Relaxed structures from a DFT study of P on As's site in Al2SbAs (P-4m2)

They can include metastable forms and reference structures, such as a clean host or a free molecule. Learned potentials proposed many of the starting structures, and made any amorphous part.

A periodic cell (Al24As11PSb12), relaxed in r2SCAN+rVV10:
48
Lattice="-4.1789 -8.3578 -5.9181 4.1789 -8.3578 5.9181 -8.3578 4.1789 5.9181" pbc="T T T"
As -2.095 -10.434 -2.962
As -6.246 -6.264 -2.957
Al -2.083 -12.532 -1.596
Al -6.269 -8.358 -1.606
Al -2.092 -8.304 -1.644
Al -6.273 -4.173 -1.594
Al -2.09 -4.239 -1.644
Sb 0.01 -12.548 0.014
Sb -4.169 -8.351 -0.018
Sb -0.01 -8.352 -0.015
Sb -12.526 -4.169 0.011
Sb -8.364 -4.167 0.011
Sb -4.166 -4.189 -0.013
Al 0.058 -14.627 1.633
Al -4.173 -10.442 1.586
Al 0.001 -10.443 1.587
Al -8.365 -6.268 1.589
Al -4.185 -6.272 1.591
Al -0.001 -6.271 1.593
Al -8.423 -2.089 1.628
Al -4.192 -2.095 1.583
Al -0.01 -2.095 1.584
As -6.291 -2.094 2.947
As -6.262 -10.444 2.955
As -2.086 -10.448 2.957
As -6.274 -6.267 2.955
As -2.094 -6.275 2.958
As 2.091 -6.272 2.962
P -10.446 -2.092 2.956
As -2.099 -2.091 2.953
Al -6.265 -12.538 4.311
Al -6.268 -8.354 4.316
Al -2.094 -8.364 4.321
Al 2.096 -8.367 4.323
Al -6.271 -4.177 4.314
Al -2.091 -4.181 4.313
Al -6.268 -0.007 4.312
Sb -4.184 -8.369 5.928
Sb 0.001 -8.355 5.919
Sb -4.178 -4.178 5.916
Sb 0.002 -4.178 5.916
Sb -8.367 -0.009 5.903
Sb -4.178 -0.003 5.915
Al -4.175 -6.269 7.508
Al 0.015 -6.265 7.514
Al -4.178 -2.09 7.514
As -6.264 -6.287 8.874
As -2.08 -6.272 8.873

A periodic cell (Al24As11PSb12, charge +2), relaxed in r2SCAN+rVV10:
48
Lattice="-4.1789 -8.3578 -5.9181 4.1789 -8.3578 5.9181 -8.3578 4.1789 5.9181" pbc="T T T"
As -6.209 -6.319 -3.01
Al -6.181 -4.209 -1.732
Al -6.324 -8.34 -1.576
Al -2.039 -13.054 -1.222
Al -2.106 -8.251 -1.221
Al -2.054 -3.618 -1.207
Sb -8.241 -4.211 -0.173
Sb -4.218 -12.498 0.013
Sb -4.225 -4.205 0.028
Sb -8.402 -8.331 0.053
Sb -4.3 -8.329 0.102
Al -8.304 -6.163 1.543
Al 0.052 -14.823 1.573
Al -4.175 -10.434 1.642
Al -0.043 -10.446 1.616
Al -8.345 -2.261 1.556
Al -4.221 -2.075 1.616
Al -0.071 -1.93 1.585
Al -4.212 -6.256 1.679
Al -0.083 -6.247 1.668
P -10.415 -2.963 2.63
As -10.446 -5.476 2.689
As -6.265 -10.461 2.974
As -2.085 -10.432 2.963
As -2.137 -6.288 3.027
As -6.302 -6.243 3.014
As -6.307 -2.1 2.982
As -2.124 -2.064 2.977
Al 2.007 -8.346 4.235
Al -6.243 -12.565 4.288
Al -6.25 -8.37 4.303
Al -6.249 -4.161 4.348
Al -2.105 -4.166 4.302
Al -6.259 0.004 4.305
Al -2.137 -8.388 4.385
Sb -0.013 -8.372 5.908
Sb -4.158 -4.186 5.93
Sb -8.234 -8.412 6.03
Sb -4.233 -8.431 5.988
Sb -8.269 -4.148 6.02
Sb -8.261 0.044 6.033
Al -4.122 -6.292 7.494
Al 0.029 -6.289 7.496
Al -4.135 -2.093 7.504
As -6.26 -6.23 8.8
As -6.275 -2.104 8.806
As -2.054 -6.288 8.86
Sb -4.248 -4.197 11.65

A periodic cell (Al48As23PSb24), relaxed in r2SCAN+rVV10:
96
Lattice="0 8.3578 11.8363 8.3578 -12.5367 0 8.3578 12.5367 0" pbc="T T T"
Sb 8.366 -8.37 0.011
Sb 4.178 -4.18 0.004
Sb 8.358 -4.18 0.001
Sb 12.536 -4.184 0.003
Sb 0.009 0.015 0.006
Sb 4.175 0.013 0.013
Sb 8.355 0.002 0
Sb 12.539 0.002 0
Sb 4.172 4.164 0.01
Sb 8.357 4.179 0.003
Sb 12.538 4.177 0
Sb 8.36 8.361 0.001
Al 8.416 -10.447 1.632
Al 8.361 -6.272 1.596
Al 4.176 -2.086 1.596
Al 8.358 -2.089 1.596
Al 12.537 -2.091 1.596
Al 4.117 2.09 1.634
Al 8.348 2.09 1.6
Al 12.549 2.09 1.6
Al 4.178 6.261 1.597
Al 8.358 6.272 1.598
Al 12.537 6.267 1.6
Al 8.358 10.455 1.593
As 6.27 -6.267 2.959
As 10.448 -6.293 2.963
As 6.268 -2.088 2.958
As 10.447 -2.098 2.959
P 2.086 2.088 2.961
As 6.245 2.089 2.956
As 10.448 2.091 2.958
As 14.648 2.091 2.959
As 6.268 6.268 2.96
As 10.446 6.277 2.962
As 6.269 10.447 2.959
As 10.445 10.472 2.96
Al 6.268 -4.178 4.321
Al 10.446 -4.194 4.321
Al 6.265 0.002 4.321
Al 10.447 -0.003 4.319
Al 14.627 0.001 4.321
Al 2.089 0.059 4.287
Al 2.09 4.116 4.289
Al 6.265 4.176 4.32
Al 10.448 4.183 4.323
Al 14.63 4.179 4.322
Al 6.267 8.358 4.322
Al 10.446 8.374 4.322
Sb 8.358 -4.18 5.919
Sb 4.169 0.011 5.907
Sb 8.357 0.002 5.915
Sb 12.537 -0.001 5.916
Sb 0.011 4.166 5.908
Sb 4.17 4.172 5.907
Sb 8.356 4.179 5.916
Sb 12.54 4.176 5.918
Sb 4.177 8.355 5.918
Sb 8.357 8.362 5.919
Sb 12.536 8.36 5.917
Sb 8.367 12.547 5.903
Al 8.362 -6.276 7.507
Al 8.359 -2.087 7.513
Al 4.183 2.09 7.518
Al 8.358 2.091 7.515
Al 12.536 2.087 7.516
Al 4.175 6.262 7.509
Al 8.357 6.269 7.515
Al 12.539 6.269 7.513
Al 4.179 10.447 7.514
Al 8.363 10.457 7.507
Al 12.532 10.455 7.508
Al 8.354 14.624 7.518
As 6.266 -2.086 8.873
As 10.447 -2.09 8.877
As 6.272 2.086 8.883
As 10.447 2.09 8.879
As 2.088 6.269 8.875
As 6.264 6.269 8.877
As 10.448 6.271 8.877
As 14.631 6.269 8.877
As 6.271 10.45 8.874
As 10.447 10.448 8.877
As 6.264 14.624 8.884
As 10.447 14.626 8.879
Al 6.274 -0.005 10.248
Al 10.448 0 10.241
Al 2.09 4.179 10.24
Al 6.266 4.179 10.242
Al 10.447 4.181 10.241
Al 14.625 4.18 10.242
Al 2.092 8.356 10.241
Al 6.262 8.363 10.243
Al 10.447 8.36 10.242
Al 14.631 8.363 10.243
Al 6.264 12.531 10.248
Al 10.446 12.536 10.241

A periodic cell (Al24As11PSb12), relaxed in HSE06:
48
Lattice="-4.1789 -8.3578 -5.9181 4.1789 -8.3578 5.9181 -8.3578 4.1789 5.9181" pbc="T T T"
As -2.096 -10.434 -2.96
As -6.247 -6.264 -2.956
Al -2.083 -12.533 -1.586
Al -6.269 -8.357 -1.595
Al -2.091 -8.304 -1.634
Al -6.272 -4.174 -1.584
Al -2.089 -4.239 -1.634
Sb -4.169 -8.352 -0.02
Sb -0.01 -8.352 -0.015
Sb -12.525 -4.169 0.011
Sb -8.364 -4.168 0.012
Sb -4.166 -4.189 -0.014
Al 0.057 -14.627 1.623
Al -4.173 -10.442 1.576
Al 0 -10.443 1.578
Al -8.365 -6.269 1.581
Al -4.185 -6.272 1.58
Al -0.002 -6.271 1.584
Al -8.424 -2.089 1.619
Al -4.191 -2.095 1.573
Al -0.01 -2.096 1.575
As -6.29 -2.095 2.947
As -6.262 -10.444 2.955
As -2.086 -10.448 2.958
As -6.272 -6.266 2.955
As -2.095 -6.275 2.959
As 2.09 -6.272 2.962
P -10.447 -2.092 2.956
As -2.099 -2.091 2.954
Al -6.264 -12.538 4.322
Al -6.268 -8.353 4.324
Al -2.095 -8.364 4.332
Al 2.097 -8.366 4.333
Al -6.27 -4.177 4.324
Al -2.09 -4.181 4.323
Al -6.268 -0.007 4.321
Sb -8.347 -8.369 5.931
Sb -4.186 -8.368 5.927
Sb 0.001 -8.355 5.917
Sb -4.179 -4.178 5.916
Sb 0.002 -4.178 5.914
Sb -8.367 -0.008 5.901
Sb -4.18 -0.003 5.915
Al -4.175 -6.269 7.5
Al 0.016 -6.265 7.503
Al -4.179 -2.09 7.505
As -6.264 -6.286 8.875
As -2.079 -6.272 8.873

A periodic cell (Al24As11PSb12, charge +2), relaxed in HSE06 with forces of up to 0.13 eV/Å left:
48
Lattice="-4.1789 -8.3578 -5.9181 4.1789 -8.3578 5.9181 -8.3578 4.1789 5.9181" pbc="T T T"
As -6.209 -6.32 -3.01
Al -6.187 -4.207 -1.733
Al -6.328 -8.34 -1.576
Al -2.044 -13.086 -1.195
Al -2.102 -8.259 -1.224
Al -2.056 -3.594 -1.185
Sb -8.243 -4.206 -0.175
Sb -4.238 -4.2 0.033
Sb -8.403 -8.329 0.055
Sb -4.303 -8.331 0.104
Al -8.301 -6.155 1.532
Al -8.338 -2.263 1.547
Al 0.049 -14.83 1.567
Al -4.175 -10.437 1.641
Al -0.045 -10.447 1.619
Al -4.217 -2.074 1.614
Al -0.079 -1.921 1.573
Al -4.213 -6.254 1.68
Al -0.082 -6.243 1.67
P -10.412 -2.976 2.616
As -10.449 -5.462 2.67
As -6.263 -10.461 2.973
As -2.088 -10.427 2.967
As -2.137 -6.289 3.029
As -6.306 -6.244 3.01
As -6.303 -2.099 2.977
As -2.121 -2.062 2.975
Al 2.001 -8.355 4.236
Al -6.243 -12.564 4.288
Al -6.244 -8.372 4.303
Al -6.243 -4.16 4.343
Al -2.112 -4.166 4.3
Al -6.252 0.006 4.301
Al -2.135 -8.386 4.391
Sb -0.009 -8.37 5.914
Sb -4.16 -4.182 5.936
Sb -0.053 -4.15 5.94
Sb -8.226 -8.418 6.034
Sb -4.231 -8.433 5.99
Sb -8.258 -4.147 6.024
Sb -8.248 0.05 6.035
Al -4.119 -6.292 7.49
Al 0.026 -6.291 7.502
Al -4.133 -2.089 7.504
As -6.258 -6.233 8.796
As -6.273 -2.112 8.808
As -2.057 -6.284 8.86
Sb -4.251 -4.193 11.642

A periodic cell (Al24As11PSb12), relaxed in DD-RSH-CAM:
48
Lattice="-4.1789 -8.3578 -5.9181 4.1789 -8.3578 5.9181 -8.3578 4.1789 5.9181" pbc="T T T"
As -2.096 -10.434 -2.96
As -6.247 -6.264 -2.956
Al -2.083 -12.533 -1.588
Al -6.269 -8.357 -1.597
Al -2.091 -8.304 -1.636
Al -6.272 -4.174 -1.585
Al -2.089 -4.239 -1.636
Sb -4.168 -8.352 -0.02
Sb -0.01 -8.352 -0.015
Sb -12.525 -4.169 0.011
Sb -8.364 -4.168 0.012
Sb -4.166 -4.189 -0.014
Al 0.057 -14.627 1.625
Al -4.173 -10.442 1.577
Al 0 -10.443 1.579
Al -8.365 -6.269 1.582
Al -4.185 -6.272 1.581
Al -0.002 -6.27 1.585
Al -8.424 -2.089 1.62
Al -4.191 -2.095 1.575
Al -0.01 -2.096 1.576
As -6.29 -2.095 2.947
As -6.262 -10.444 2.955
As -2.086 -10.448 2.958
As -6.273 -6.267 2.955
As -2.095 -6.275 2.959
As 2.09 -6.272 2.962
P -10.447 -2.092 2.956
As -2.099 -2.091 2.954
Al -6.264 -12.538 4.32
Al -6.268 -8.354 4.322
Al -2.095 -8.364 4.33
Al 2.097 -8.366 4.331
Al -6.27 -4.177 4.322
Al -2.09 -4.181 4.321
Al -6.268 -0.007 4.319
Sb -8.347 -8.369 5.931
Sb -4.186 -8.368 5.928
Sb 0.001 -8.355 5.917
Sb -4.179 -4.178 5.917
Sb 0.002 -4.178 5.914
Sb -8.367 -0.008 5.901
Sb -4.18 -0.003 5.915
Al -4.175 -6.269 7.502
Al 0.016 -6.265 7.504
Al -4.179 -2.09 7.506
As -6.264 -6.286 8.876
As -2.079 -6.272 8.873

A periodic cell (Al24As11PSb12, charge +2), relaxed in DD-RSH-CAM with forces of up to 0.11 eV/Å left:
48
Lattice="-4.1789 -8.3578 -5.9181 4.1789 -8.3578 5.9181 -8.3578 4.1789 5.9181" pbc="T T T"
As -6.208 -6.321 -3.012
Al -6.186 -4.207 -1.736
Al -6.331 -8.34 -1.578
Al -2.042 -13.075 -1.204
Al -2.102 -8.256 -1.221
Al -2.054 -3.603 -1.192
Sb -8.241 -4.207 -0.173
Sb -4.239 -4.203 0.032
Sb -8.405 -8.329 0.056
Sb -4.306 -8.33 0.104
Al -8.305 -6.158 1.537
Al 0.053 -14.829 1.571
Al -4.175 -10.436 1.642
Al -0.046 -10.446 1.618
Al -8.342 -2.263 1.552
Al -4.217 -2.075 1.614
Al -0.077 -1.924 1.577
Al -4.213 -6.255 1.681
Al -0.083 -6.243 1.671
P -10.412 -2.974 2.622
As -10.449 -5.462 2.675
As -6.262 -10.463 2.973
As -2.088 -10.426 2.968
As -2.138 -6.29 3.031
As -6.306 -6.244 3.01
As -6.304 -2.099 2.977
As -2.122 -2.062 2.975
Al 2 -8.354 4.232
Al -6.242 -12.564 4.289
Al -6.244 -8.372 4.301
Al -6.241 -4.16 4.341
Al -2.112 -4.165 4.299
Al -6.252 0.006 4.299
Al -2.136 -8.386 4.392
Sb -0.008 -8.37 5.914
Sb -4.159 -4.183 5.936
Sb -0.053 -4.147 5.937
Sb -8.224 -8.418 6.034
Sb -4.234 -8.434 5.992
Sb -8.254 -4.146 6.024
Sb -8.246 0.048 6.034
Al -4.118 -6.293 7.491
Al 0.028 -6.289 7.501
Al -4.133 -2.089 7.505
As -6.258 -6.235 8.793
As -6.274 -2.11 8.805
As -2.055 -6.283 8.86
Sb -4.252 -4.194 11.643
